We ran LDA on r²SCAN+rVV10 geometries on a free-standing (110)-cut membrane of rutile-structured TiO₂ (P42/mnm) comprising 6 cationic layers (2×1 cell, bare, 1 Zn on Ti sites and 1 O vacancy per 38 Å² cell, dopants in the outermost cation layer) (remark: the same calculation in r2SCAN+rVV10 missed its lab check) and found that its dopant segregation energy referenced to the mid-film site, negative when segregation is favored is -0.313 eV per Zn.